DFT results

Q: What does r²SCAN give for a neutral arsenic self-interstitial in Cs2Sr2AsBi in No. 99 (24-atom cell)?
A: The calculated occupied-unoccupied gap is 0.230 eV.

Task: estimate the r²SCAN result for substitutional niobium on the titanium site in ordered Hf0.5Ti0.5Zn in No. 123 (1 in 8).
Answer: calculated occupied-unoccupied gap 0.000 eV

Task: estimate the DD-r²SCANH+SOC result for a neutral copper-on-bismuth antisite defect in CuBiSF2 in No. 63 (30-atom cell).
Answer: calculated occupied-unoccupied gap 1.382 eV

Q: What does HSE give for substitutional chromium on the magnesium site in MgCN2 in No. 166 (1 in 16)?
A: The calculated occupied-unoccupied gap is 2.314 eV, the net μ_spin per cell is 4 μ_B and the max. atomic spin moment m_s is 3.624 μ_B.

Q: What does LDA give for substitutional nitrogen on the oxygen site (next to 3 Cd and 1 Zn) in ordered Cd0.5Zn0.5O in No. 160 (1 in 16)?
A: The calculated occupied-unoccupied gap is 0.000 eV.

Task: estimate the DD-r²SCANH result for substitutional oxygen on the fluorine site (site 1 of 3) in Cs3YF6 in No. 2 (1 in 18).
Answer: calculated occupied-unoccupied gap 7.780 eV, net μ_spin per cell 1 μ_B and max. atomic spin moment m_s 0.910 μ_B

Q: What does HSE give for substitutional chromium on the silicon site in cubic BaSi2 (1 in 16)?
A: The calculated occupied-unoccupied gap is 0.000 eV and the max. atomic spin moment m_s is 3.916 μ_B.

Q: What does TM give for In4Ga3As3Sb4 in No. 1 (remark: doubtful: the k-points may have missed a band edge, or a crossing of bands)?
A: The calculated occupied-unoccupied gap is 0.069 eV.